Task: estimate the DFT (PBEsol) result for the band of the O-H stretch of weakly hydrogen-bonded OH bonded to Si (one mode per cell) at the reacting site before the step O-SiMe3* + SiH2(NEt2)2 → O-SiH2(NEt2)* + SiMe3(NEt2) (earlier: SiMe3(NMe2) binds at O-H and loses NMe2 as HNMe2) on (101)-oriented alpha-cristobalite SiO<sub>2</sub> with 4.9 Q3 Si-OH surface sites per nm² (cell area 1.6 nm²) (remark: not checked against measurements; rough, from few k-points).
Answer: sum of the two in-plane components of the infrared intensity per cell 510 km/mol